scalar-relativistic ωB97M-V gives the Sc + Br system (two neutral atoms in free space) (lowest potential curve found, separated-atom asymptote set to zero) (remark: not checked against measurements) an interatomic potential at 1.2 Å of 55.70 eV, an interatomic potential at 1.3 Å of 37.09 eV, an interatomic potential at 1.4 Å of 23.88 eV, an interatomic potential at 1.5 Å of 14.78 eV, an interatomic potential at 1.6 Å of 8.459 eV and an interatomic potential at 1.8 Å of 1.048 eV.

r²SCAN on r²SCAN+rVV10 geometries gives a surface Ir atom (bonded to 9 Ir, and to O of the adsorbate; 1.2 Å below the adsorbate-free surface's top heavy atom; one of 2 alike) beside intact adsorbed RuO4 on p(2×2)-O/Ir(111) (0.25 ML, fcc hollow) (coverage = 0.98/nm2) (remark: a bond of the surface opens) a Bader effective charge of iridium in the ground state of 0.25 e, a Bader charge on Ir in the core-hole state, including the charge of the hole of 0.07 e and an initial-state ΔBE(Ir 4f7/2) range across like atoms (max − min) of 0.11 eV.

r²SCAN-D4//ωB97X-D3(BJ) predicts that the gas-phase dissociative electron attachment e⁻ + MoO2(Me-amd)2 → MoO(Me-amd)2⁻ + O (Me-amd: N,N'-dimethylacetamidinato) (remark: not checked against measurements) has a thermodynamic energy threshold E_thr at 0 K of 5.86 eV.

TASK predicts that V_O near the a-Al2O3/a-InGaZn4O7 interface (2.6 Å from interface 2 in a-InGaZn4O7, coordinated by 3 In) (remark: one site in one model; not converged with the cell's size; a lower structure may be missing; the same calculation in HSE06 missed its lab check) has a Hubbard U of the defect level, U_eff, with q = +1 as the middle charge state of -0.11 eV.

r²SCAN on r²SCAN+rVV10 geometries gives a surface Ti atom (bonded to 3 O, and to N of the adsorbate; 0.6 Å above the adsorbate-free surface's top heavy atom) beside intact adsorbed NH2 on (111) face of TiN with a full O adlayer, one-third H-capped, occupying the positions of the missing next N layer (coverage = 1.08/nm2) (remark: an idealized termination; at best metastable, as a reacted form is lower; a bond of the surface opens) a Bader effective charge of titanium in the ground state of 2.16 e and a Bader charge on Ti in the core-hole state, including the charge of the hole of 1.78 e.

B3LYP-D4/C-PCM with no outer waters predicts that aqueous-phase [Co(NH3)(OH)(H2O)4]2+ (singlet state, octahedral geometry) has a length of the O–H bond to the most positive H atom of 0.975 Å, a ZPVE of 412.9 kJ/mol and a coordination number of cobalt of 6.

LAK ΔSCF on r²SCAN geometries predicts that an O atom (neighbours Ga at 1.82 Å (which has 4 O), Ga at 1.93 Å (5 O), In at 2.19 Å (5 O); 3.68 Å from the defect) at interstitial H (charge -1; as H on metal; nearest metals In at 1.8 Å, In at 2.1 Å, Zn at 2.5 Å, Ga at 2.5 Å and Zn at 3.2 Å) in amorphous oxide with a metal composition of In:Ga:Zn = 4:2:3 (remark: not checked against measurements; a learned potential made the glass; usually not the lowest form at this charge; without the cell's charged background, about 0.2 eV higher per unit of positive charge) has an O 1s core-level shift (CLS) from the mean O binding energy in the pristine film of -0.17 eV.

HSE06 on r²SCAN+rVV10 geometries gives polar orthorhombic (Pca21) Hf0.5Zr0.5O2 with Si on 3.12% of the cation sites (fully relaxed at zero stress, one Zr16Hf15SiO64 special quasirandom structure, uniform switching path that exchanges the polar and spacer layers) (remark: not checked against measurements; may be too low, as this method's own top may lie elsewhere; another path to the same state is lower) a polarisation switching barrier of 35.7 meV per formula unit.

HSE06 (relaxed in HSE06) gives O interstitial in amorphous In-Ga-O (In:Ga = 1:5) (at a site where it rests at charge 0 as a peroxide ion, with O bonded to Ga at 1.96 Å, Ga at 1.98 Å, and O bonded to In at 2.06 Å, In at 2.26 Å) (remark: a learned potential made the glass; not checked against measurements, and a related check on crystals missed; the RPA puts such levels lower in energy; one site in one model) an E_CBM - E(0/2-) of 1.42 eV.

optB88-vdW//r²SCAN+rVV10 predicts that an inhibitor layer of methanesulfonic acid (bound by MeSO3H → CH3SO3* + ½ H2) on bare ruthenium(0001) (lateral cell area: 1.57 nm²) (remark: r2SCAN+rVV10 missed its lab check on layers' densities and losses) has a saturation coverage θ_sat (filled until no sites remain or further molecules gain over 1.4 eV less than the first) of 5.7 molecules per nm².

transition-state theory on r²SCAN+rVV10 gives the reaction O-H* + MoCl5 → O-MoCl4* + HCl at a full inhibitor layer of butylphosphonic acid (bound by BuPO3H2 + OH* → PC4H10O3* + H2O; 4.7 per nm²), less one molecule per cell, on amorphous Ta2O5 with 4.7 OH per nm² (1.27 nm² cell, gas at 10 Pa) (remark: not checked against measurements; from a constrained structure, not a true saddle; one patch of a glass that a learned potential made; other bonds change too; the reference layer relaxed to a lower form; the separated products may be too high; the slab has a lower form; with estimated vibrations) a log10(r_net / s⁻¹) per site at 250 °C, competing reactions neglected of -12.5, a log10(r_net / s⁻¹) per site at 400 °C, competing reactions neglected of -9.8 and a log10(r_net / s⁻¹) per site at 550 °C, competing reactions neglected of -8.1.

r²SCAN+rVV10 predicts that AlMe3 adsorbed on amorphous SiO2 with 2.1 OSiMe3 and 2.1 OH per nm² (adsorbed without dissociation, 0.69/nm²) (remark: distant slab atoms move, so it may depend on the cell's size; one small patch, and a learned potential made the glass; the surface is metastable, as it has a lower form) has a surface preparation energy (distortion to the adsorption geometry) of 0.23 eV, an adsorbate distortion energy of 0.30 eV, an interaction energy between the distorted adsorbate and distorted surface of -1.66 eV and a non-local dispersion part of the adsorption energy of -0.40 eV.